First-principles data

compound & space group & method & mean atomic volume [A^3/atom] \\
\hline
Hf-Pt-Cu compound Hf$_{3}$PtCu$_{2}$ & P$\bar{3}$m1 & DFT-r2SCAN & 17.3 \\
Mg$_{2}$(Se$_{2}$O$_{5}$)(SeO$_{3}$) & P$\bar{1}$ & DFT-r2SCAN & 13.1 \\
Fe-Rh-Ir-Ga compound FeRhIrGa & F$\bar{4}$3m & DFT-r2SCAN & 13.6 \\
thallium tin selenide (Tl$_{2}$Sn$_{3}$Se$_{6}$) & C2/m & r2SCAN+rVV10 & 28.4 \\
Zr-Fe-Al compound Zr$_{2}$FeAl$_{3}$ & R$\bar{3}$m & DFT-r2SCAN & 17.0 \\
HgTiMoO6 & P3 & DFT-r2SCAN & 12.5 \\
cesium sodium thallium bromide (CsNaTl$_{2}$Br$_{8}$) & I$\bar{4}$ & r2SCAN+rVV10 & 35.9 \\
SrCa2MoO6 & P21/c & DFT-r2SCAN & 13.6 \\